Calculated properties

Q: What does r²SCAN+D3(BJ) give for SnSrRb2S4 (space group I-42m)?
A: The cell volume per atom is 28.6 Å³/atom.

Q: What does r²SCAN+rVV10 give for inverse Heusler SnRuMn2 (-1% (111) biaxial strain)?
A: The cell volume per atom is 15.3 Å³/atom.

Q: What does rVV10 give for FeO4 (space group I-42m) (at 6 GPa)?
A: The cell volume per atom is 11.1 Å³/atom.

Task: estimate the LDA result for IrKRb2F6 (space group Fm-3m).
Answer: cell volume per atom 16.5 Å³/atom

Task: estimate the SevenNet-l3i5 (machine-learned potential) result for Ga2InCo4Mn (space group Pmmm) (remark: doubtful: it relaxed to a cell whose proportions differ from the given one's by over 8%).
Answer: cell volume per atom 13.0 Å³/atom

Q: What does r²SCANh give for AlSc5YN7 (space group R3m)?
A: The cell volume per atom is 11.3 Å³/atom.

Task: estimate the r²SCAN result for Ag2Cs3Cl (space group P4/mmm).
Answer: cell volume per atom 40.6 Å³/atom

Q: What does PET-OMat-S (machine-learned potential) give for ordered LuZnAl2Si0.5Ge0.5 (space group Amm2)?
A: The cell volume per atom is 18.1 Å³/atom.

Q: What does r²SCAN+SOC give for ReIr5 (space group Cmmm)?
A: The cell volume per atom is 14.3 Å³/atom.

Task: estimate the GFN1-xTB (tight binding) result for B3GaN4 (space group P3m1).
Answer: cell volume per atom 7.3 Å³/atom

Q: What does HSE12s give for Ga2GeTe4 (space group C2/m) (remark: doubtful: this method may have relaxed the cell to another structure than the given one)?
A: The cell volume per atom is 31.4 Å³/atom.

Q: What does rMS-RPBEl give for InNiY2 (space group P4/mmm)?
A: The cell volume per atom is 23.1 Å³/atom.